First-principles data

1. monoclinic LaNbO4 (010) with a hexagonal CaP (10-10) overlayer: r²SCAN+rVV10 ideal work of separation (W_sep) 1.08 J m-2, closest atomic contact across the interface 2.22 angstrom, dipole potential step across the interface -0.57 eV
2. hexagonal Mg (10-10) with an α-V3S (101) overlayer: r²SCAN+rVV10 ideal work of separation (W_sep) 2.00 J m-2, closest atomic contact across the interface 2.43 angstrom, work function of V3S minus that of Mg 0.31 eV
3. orthorhombic P2O5 (100) with a tetragonal AlGaAs2 (100) [zincblende (110)] overlayer: r²SCAN+rVV10 ideal work of separation (W_sep) 0.36 J m-2, closest atomic contact across the interface 1.83 angstrom, dipole potential step across the interface -1.22 eV
4. rock-salt TbN (100) with a rhombohedral CdCN2 (01-12) overlayer: r²SCAN+rVV10 ideal work of separation (W_sep) 1.18 J m-2, closest atomic contact across the interface 2.40 angstrom, dipole potential step across the interface 0.55 eV
5. rhombohedral LaCuO2 (11-20) with a tetragonal Ti5Te4 (100) overlayer: r²SCAN+rVV10 (remark: this method failed a lab check: work of separation) ideal work of separation (W_sep) 0.58 J m-2
6. cubic KZnF3 (110) with a hexagonal Sc5Si3 (10-10) overlayer: r²SCAN+rVV10 (remark: this method failed a lab check: work of separation) ideal work of separation (W_sep) 2.14 J m-2
7. Pnnm CuSe2(010) on I4/mcm Ba3SiO5(112): r²SCAN+rVV10 (remark: this method failed a lab check: work of separation) ideal work of separation (W_sep) 0.48 J m-2
8. P4/mmm TiAl(001) on Pnnm FeSe2(101): r²SCAN+rVV10 (remark: this method failed a lab check: work of separation) ideal work of separation (W_sep) 3.33 J m-2